DFT results

At the DFT-PBEsol level, BaCaIN (Pmm2) (remark: without LO-TO splitting) shows a maximum zone-center phonon frequency (no LO-TO splitting) of 419 1/cm.